First-principles data

rev-vdW-DF2 predicts that an ordered monolayer of the sulfonic acid C10H5F17O3S (R-SO3H → RSO3* + H*, R = 1H,1H,2H,2H-perfluorodecyl, H* on a surface anion) on bare (001) surface of the monoclinic polymorph of WO3 (coverage 3.69 molecules nm⁻², 2 per surface cell) (remark: this kind of calculation missed its lab check; such tilts were far too large; protons moved, so the layer isn't quite the equation's product) has an average chain tilt angle with respect to the surface normal of 17 deg.

B2GP-PLYP-D3(BJ)//ωB97X-D3(BJ) gives gaseous PH2Me (name: methylphosphine) a vertical ionisation energy (VIE) of 9.57 eV.

HSE06 on r²SCAN geometries predicts that interstitial H at the intrinsic stacking fault on (111) in AlP (F-43m) (charge +1) (remark: not checked against measurements; the reference site may not be converged) has a minimum segregation energy over sites in the planar fault, for the side of the polar fault on which the defect has the lower energy, negative if bound to the fault of -0.073 eV and a dopant segregation energy at the most favorable site near the fault, taken from the side of the polar fault with the lower dopant energy, negative values meaning segregation is favored of -0.088 eV.

vdW-DF2 predicts that SiMe3Cl adsorbed on Ru(0001), with a quarter layer of O in hcp hollows (2×2) (0.99 intact molecules per nm²) (remark: not checked against measurements; at best metastable, as a reacted form is lower in r2SCAN+rVV10) has an electronic adsorption energy ΔE_ads, exothermic negative of -0.65 eV.

HSE06 hybrid DFT predicts that B_Si in β-SiC (3C polytype, charge 0, spin 1/2, about C3v symmetry, nucleus: Si with 4 C at 1.89 Å, 4.65 Å from the atom with the most spin, mean of 3 alike) (remark: the isotropic part lacks core polarization) has an A_iso(²⁹Si) of -2.16 MHz and a ²⁹Si anisotropic HFCC A_aniso (A∥ = A_iso + 2A_aniso) of -1.03 MHz.

DFT (PBEsol) predicts that the non-close-packed step running along [11-2] on the (111) surface of Al3Sc (L12 structure, unreconstructed, one layer high, from the vicinal (132) surface with terraces 5.8 Å wide, second lowest-energy edge termination in PBEsol at midway chemical potentials, whose least coordinated atom is Al with 6 neighbours, with 0.33 fewer Sc atoms per period than the crystal and its terraces would have, for the Sc atom with 8 neighbours within 3.46 Å) has an outward displacement from the bulk position normal to the vicinal surface of 0.06 Å, a mean signed deviation of bond lengths from their bulk values of 0.0 % and an occupied d-band center relative to the Fermi level of -1.31 eV.

rev-vdW-DF2 predicts that Ni(Me-amd) adsorbed on Al/Ni-terminated NiAl(110) precovered with 4.9 CN per nm² (1.64 nm² cell, Me-amd: N,N'-dimethylacetamidinate) (remark: this method missed its lab check on clean surfaces) has a formation energy ΔEf with respect to solid nickel and gaseous CH4, NH3 and H2 of 3.19 eV.

optB88-vdW//rev-vdW-DF2 gives an adlayer of Cp on Al-terminated θ-CuAl2(001) (periodic surface cell of 1.83 square nanometres) (remark: not checked against measurements; the surface itself rearranges) a mean energy of formation per adsorbate from CH4(g) and H2(g) at 4.4 per nm² of 5.37 eV, a mean energy of formation per adsorbate from CH4(g) and H2(g) at 4.9 per nm² of 5.57 eV and a mean energy of formation per adsorbate from CH4(g) and H2(g) at 5.5 per nm² of 5.84 eV.

scalar-relativistic PBE0 gives a free pair of neutral technetium and iodine atoms (lowest-energy state found, with respect to the isolated atoms) (remark: not checked against measurements) a potential energy of interaction with the atoms 1.4 Å apart of 51.02 eV, a potential energy of interaction with the atoms 1.5 Å apart of 33.18 eV, a potential energy of interaction with the atoms 1.6 Å apart of 20.93 eV, a potential energy of interaction with the atoms 1.8 Å apart of 6.943 eV, a potential energy of interaction with the atoms 2 Å apart of 0.741 eV and a potential energy of interaction with the atoms 2.2 Å apart of -1.856 eV.

scalar-relativistic r²SCAN predicts that a free pair of neutral palladium and bismuth atoms (lab energies for Bi on stationary Pd, classical scattering off the repulsive wall of the lowest electronic state found) (remark: not checked against measurements) has a nuclear contribution to the stopping cross section at 296 eV of 764 eV Å², a nuclear contribution to the stopping cross section at 889 eV of 1520 eV Å², a nuclear contribution to the stopping cross section at 2964 eV of 2920 eV Å² and a nuclear contribution to the stopping cross section at 8891 eV of 4920 eV Å².

LAK + Boltzmann transport with a constant mean free path gives Li2AgSn (Fm-3m) (r2SCAN structure) (remark: the same calculation in r2SCAN missed its lab check; the lattice has imaginary phonons at 295 K in one or more functionals) an ordinary RH (295 K, B → 0) of 0.963 ×10⁻¹⁰ m³/C.

r2SCAN meta-GGA gives a Zn atom (bonded to 4 O; 3.30 Å from the defect) at an O vacancy (charge +2; the missing O was bonded to 1 In and 3 Zn; nearest metals Zn at 2.2 Å, Zn at 2.6 Å, In at 2.7 Å, Zn at 2.7 Å and Zn at 3.3 Å) in amorphous mixed oxide of indium, gallium and zinc in the atomic proportions 3:1:1 (remark: not checked against measurements; a learned potential made the glass; without the cell's charged background, about 0.2 eV higher per unit of positive charge; with the core hole its sign may differ) an initial-state ΔBE(Zn 1s) vs. the Zn mean in the defect-free film of 0.03 eV and an initial-state contribution to the Zn 1s binding energy shift, referenced to the same atom with no defect present of 0.05 eV.